Mg2 S7 Se1 Zn6 (P3m1), Au incorporated on the Zn sublattice (AuZn) (site 3 of 6), 1 in 18
functional: r2SCAN+D3(BJ)-ATM
computed widest gap near the Fermi level: 1.650 eV
computed gap between filled and empty levels: 0.000 eV

YSc5AlN7 (Cm), C substituting for N (site 2 of 7), 1 in 14
functional: r²SCAN
net spin moment of the cell: 1 μB
largest spin moment on one atom: 0.465 μB

Al1 Ir1 Ru1 Ti1, (110) thin film, about 11 Å thick
functional: r²SCAN
work function: 4.60 eV

La1 Mg2 Zn2, (100) thin film, about 9 Å thick (on the ordered crystal's own axes), with Ce for the outermost La
functional: r²SCAN
remark: doubtful: the cell isn't fully relaxed
work function: 3.37 eV

Cl4 Cs2 O2 Ru1 (I4/mmm)
functional: HISS+SOC
computed band gap: 4.03 eV

Mg1 Sc1 Zr1 (P4/nmm), neutral O interstitial (O_i), 24-atom cell, from the pure elements
functional: GGA-PBEsol
formation energy: -5.70 eV

Ca4H2F2Br3Cl (Fmm2)
functional: r2SCAN+D3(BJ)
computed band gap: 4.80 eV

Mo3Al8 (C2/m), Ga substituting for Al (site 4 of 4), 1 in 24
functional: PET-OMat-S (machine-learned potential)
substitution energy: 0.24 eV

Ta5Co (Cmmm)
functional: EAM (force field)
volume: 16.9 Å³ per atom

Cd1 Li1 Rb1 Te2 (I-4m2)
functional: GGA-PBEsol
bulk modulus: 21 GPa

(100) Co1 Ti1 surface (Pnma), 5.2 Å film
functional: optB88-vdW
work function: 3.05 eV

N1 Ti3 Zn2 (P4_132)
functional: PET-MAD-S 1.6 (machine-learned potential)
longitudinal speed of sound in a polycrystal: 6.900 km/s
transverse speed of sound in a polycrystal: 4.067 km/s
elastic Debye temperature: 569.0 K

(11-20) Ba1 F6 Os1 surface (R-3m), 7.5 Å film
functional: HSE06
net magnetic moment: 0.25 μB per atom

(110) Hf3 Mn1 N1 surface (Cmcm), 9.3 Å film
functional: r²SCAN
remark: doubtful
net magnetic moment: 0.29 μB per atom

(100) Al1 Cu5 Zn2 surface (I4/mmm), 7.4 Å film
functional: GGA-PBEsol
work function: 4.48 eV

Ba2CdH6 (I4/mmm), neutral Cd-on-Ba antisite, 36-atom cell
functional: AM05
computed widest gap near the Fermi level: 1.080 eV
computed gap between filled and empty levels: 1.080 eV

tetradymite-type Sb2SeTe2 (R-3m), P incorporated on the Sb sublattice (PSb), 1 in 14
functional: r2SCAN+rVV10
lattice constant a: 4.185 Å
lattice constant c: 30.60 Å
mean distance from the doped site to its 6 nearest neighbours: 2.930 Å
change in volume per atom: -0.749 %

(010) Ga1 Ni1 V4 surface (Cmmm), 12.4 Å film
functional: HSE06
work function: 4.99 eV

Cd1 Hg1 In8 Sb8 Se2 (Cm)
functional: GGA-PBEsol
energy of mixing from CdIn4Sb4Se and HgIn4Sb4Se in the R3m structure: -0.666 meV/atom

Ba2 O8 Zr3 (C2/m)
functional: rigid-ion Morse (force field)
bulk modulus: 93 GPa

As1 Bi1 La1 Ni2 (P4/nmm)
functional: HSE06
computed band gap: 0.00 eV

Ag3 Sn1 (P6_3/mmc)
functional: LDA
density of states within about 0.2 eV of the Fermi level: 0.270 states/eV per atom

AgLiCdSiSeS3 (P1)
functional: r²SCAN
density: 4.041 g/cm³
mean distance to the nearest neighbour: 2.291 Å
lattice constant a: 5.575 Å
lattice constant b: 5.594 Å
lattice constant c: 6.889 Å
mean distance from S to its 4 nearest neighbours: 2.416 Å

Cu2 S3 Si1 (Cmc2_1), Co incorporated on the Si sublattice (CoSi), 16.7% Co
functional: HSE06
remark: doubtful: the k-mesh, or the interpolation on it, may be too coarse
computed widest gap near the Fermi level: 1.511 eV
net spin moment of the cell: 1 μB
experiment: undoped Cu2 S3 Si1 (phase not stated): band gap = 2.56 eV